Computed values

the reaction Al(C2H5)2(Cp)* → Al(C2H5)(Cp)* + C2H5* on Al/Ir-terminated IrAl(110) by harmonic transition-state theory on r2SCAN+rVV10//rev-vdW-DF2 (remark: the same calculation in rev-vdW-DF2 missed its lab check on barriers; an adsorbate's ring lies on the surface, and has nearly left its metal) => log10 k$_f$(200 °C) in s⁻¹ 9.3, log10 k$_f$(300 °C) in s⁻¹ 10.1, log10 k$_f$(400 °C) in s⁻¹ 10.6, log10 of the reverse reaction rate per site in s⁻¹ at unit coverages and 300 °C 6.4
gaseous Hf(NHMe)(NMe2)3, name: tris(dimethylamido)(methylamido)hafnium by ωB97M-V//ωB97X-D3(BJ) (remark: not checked against measurements) => IP_vert 7.53 eV, adiabatic IP 6.96 eV
hexagonal gallium nitride, vacancy on the N sublattice adjacent to a substitutional Al impurity at the Ga site ($\mathrm{V_{N}}$–$\mathrm{Al_{Ga}}$), total spin moment of 0 μB in the +3 charge state and 1 μB in the +2 charge state by HISS + one-dimensional multiphonon theory with HSE06 coupling (remark: one charge is never the lowest (negative U); the pair isn't bound at some charges; other routes probably dominate; the repulsion is overstated; depends on where the coupling is taken; such values missed their lab check badly, and real capture can be far faster) => direct multiphonon hole capture cross-section at 300 K, charge state +2 2.4e-21 cm²
pair of Pt(111) electrodes separated by amorphous HfO$_2$, Pt atom (bonded to 1 O at 2.02 Å and 9 Pt at 2.62 to 3.04 Å; bonded to the added O; 2.3 Å into the electrode from the electrode's outer plane) at interstitial O (2.9 Å into the electrode from the electrode's outer plane) in a stack by r2SCAN ΔSCF (remark: atoms' shifts narrowly missed their lab check; one small model of the interface; the stack has a lower, rebuilt form; includes a wider rearrangement of the stack) => Pt 4f binding energy shift with respect to the average peak position within the electrode without the defect 0.48 eV